Calculated properties

| crystal | symmetry | method | result |
|---|---|---|---|
| V5WRh2 | Amm2, orthorhombic | r2SCAN meta-GGA | magnetization 0.094 T; spin polarisation at the Fermi level 64 % |
| Cs4NaCe3Se8 | R-3m, rhombohedral | r2SCAN+rVV10 | magnetization 0.022 T; spin polarisation at the Fermi level 100 % |
| Na2PuSe2S | C2/m, monoclinic | r2SCAN meta-GGA | magnetization 0.31 T |
| NaVP2S6 | Fdd2, orthorhombic | r2SCAN meta-GGA | magnetization 0.098 T |
| V6Mn5Ga | Immm, orthorhombic | r2SCAN meta-GGA | magnetization 0.033 T; spin polarisation at the Fermi level 33 % |
| TlCrGeSe3 | P21/m, monoclinic | r2SCAN+rVV10 | magnetization 0.24 T |
| SrNpO4 | C2/m, monoclinic | r2SCAN meta-GGA | magnetization 0.14 T |
| Fe6GeSi | P4/mmm, tetragonal | r2SCAN meta-GGA | magnetization 1.88 T; spin polarisation at the Fermi level 7 % |
| Cu2Fe3Sn(PO4)6 | P1 | r2SCAN+U | magnetization 0.053 T |
| SrCaIr4 | F-43m, cubic | r2SCAN meta-GGA | magnetization 0.099 T; spin polarisation at the Fermi level 4 % |
| ScNbNi14 | P4/mmm, tetragonal | r2SCAN meta-GGA | magnetization 0.40 T; spin polarisation at the Fermi level -80 % |
| CaSnRuO6 | P-31c, trigonal | r2SCAN meta-GGA | magnetization 0.20 T; spin polarisation at the Fermi level 100 % |
| Cr3Sb(PO4)6 | P1, triclinic | r2SCAN+U | magnetization 0.14 T |
| Mn2TiGa | Fm-3m | r2SCAN meta-GGA | magnetization 0.98 T; spin polarisation at the Fermi level -26 % |
| NiRhIr | C2/m, monoclinic | r2SCAN meta-GGA | magnetization 0.31 T; spin polarisation at the Fermi level -10 % |
| GdAlCO | R-3m, rhombohedral | r2SCAN meta-GGA | magnetization 0.74 T |